4-cation-layer free-standing (-201) slab of C2/m θ-Al2O3, indices defined for lattice constants 11.8, 2.9, 5.6 Å, nothing adsorbed
functional: r2SCAN+rVV10
remark: not checked against measurements
surface stress fxx (x along the 2.90 Å cell edge, tensile > 0): -4.34 N/m
surface stress τ transverse to the 2.90 Å unit-cell edge (τ > 0 tensile): -1.96 N/m
absolute in-plane shear surface stress parallel to the 2.90 Å cell edge: 0.00 N/m